First-principles data

Within PBEsol, the band of the antisymmetric C-H stretch of CH3 bonded to N (the lower in wavenumber of 2 such; 2 modes per cell) at the reacting site after the step O-H* + SiMe2(NMe2)2 → O-SiMe(NMe2)2* + CH4 on α-cristobalite SiO2(101) with a single-silanol density of 4.9 nm⁻² (1.6 nm² cell) (remark: not checked against measurements; the product may have lower forms; rough, from few k-points) is found to have an in-plane infrared intensity Ix + Iy per cell of 100 km/mol.
Within LAK on r2SCAN geometries, a Zn atom (neighbours O at 1.87, 1.88 and 1.94 Å; nearest metal Ga at 2.68 Å; 2.35 Å from the defect) at an O vacancy (charge +1; the missing O was bonded to 1 In, 1 Ga and 1 Zn; nearest metals Ga at 1.6 Å, Zn at 2.4 Å, In at 3.3 Å, Zn at 3.3 Å and Zn at 3.4 Å) in amorphous InGaZnO4 of low density (5.24 g/cm³) (remark: not checked against measurements; a learned potential made the glass; the isotropic part lacks core polarization; this form is never the stable one in HSE06) is found to have an isotropic part of the ⁶⁷Zn hyperfine interaction of -0.9 MHz, a smallest-magnitude ⁶⁷Zn A-tensor principal component of -4.3 MHz, a ⁶⁷Zn hyperfine coupling Ayy (intermediate-magnitude principal value) of -5.2 MHz and a principal value of A(⁶⁷Zn) with the largest magnitude of 6.7 MHz.